ωB97M-V//ωB97X-D3(BJ) gives the gas-phase conversion of SiHCl(NH2)2 to SiH(NH2)3 via protonolysis by NH3 with release of HCl an enthalpy change of the reaction at 298 K of 43.3 kJ/mol, a ΔG_rxn (100 °C, 1 bar) of 47.7 kJ/mol, a ΔG_rxn (200 °C, 1 bar) of 48.7 kJ/mol, a ΔG_rxn (300 °C, 1 bar) of 49.4 kJ/mol and a ΔG_rxn (400 °C, 1 bar) of 50.0 kJ/mol.